one-shot HSE06 on r²SCAN+rVV10 orbitals and geometries gives a vacuum-separated HfO₂ (100) slab containing 6 cation planes and constructed from the non-centrosymmetric orthorhombic structure (space group Pca2_1) (polarization along c, chlorine substituted for oxygen 2:1 on both surfaces, 1 O replaced per surface per 25 Å² cell) (remark: this method missed its lab check; the k-mesh can miss a band edge) an IP (bulk VBM, average of both sides) of 9.39 eV.